Formula; Space group; System; Theory; Result; lab value
CsCl-type CoFe; -; biaxially strained by +2% in the (001) plane; r2SCAN+rVV10; magnetic moment per atom 2.41 μ_B/atom; unstrained CoFe (Pm-3m): saturation moment per atom 2.42 μB (ordered alloy)
Ga2SeS; P-3m1; -; PBE+D3(BJ); "length of lattice vector a 3.681 angstrom; c-axis length 15.69 angstrom; ρ_calc 4.517 g cm⁻³; mean NN distance 2.408 angstrom"; -
Zr5CuPb3; P63/mcm; biaxially strained by +0.5% in the (10-10) plane; DFT (PBE); "average DOS within approximately ±0.4 eV of the Fermi level 0.796 states/eV per atom; energy difference ΔE with respect to the unstrained lattice 0.694 meV per atom; average in-plane stress (tensile positive) 0.994 GPa"; -
Nb2Fe21C6; Fm-3m; -; DFT (PBE); length of lattice vector a 10.54 angstrom; -